Calculated properties

a shorted capacitor of tetragonal (P4mm) BaTiO3 (001) on SrO-ended SrRuO3(001) and under SrO-ended SrVO3(001), 17 cation planes thick, ending in TiO2, cubic perovskite SrRuO3 and cubic perovskite SrVO3 strained to fit the film, abrupt single-domain model, polarized away from the top interface, at the interface that the polarization points away from / r2SCAN+rVV10 (remark: not checked against measurements) / areal density of contacts from the film's Ti to the electrode's O 6.4 per nm² / shortest length of contacts from the film's Ti to the electrode's O 2.05 Å / mean length of contacts from the film's Ti to the electrode's O 2.05 Å / areal density of contacts from the film's O to the electrode's Sr 25.4 per nm² / shortest length of contacts from the film's O to the electrode's Sr 2.68 Å / mean length of contacts from the film's O to the electrode's Sr 2.68 Å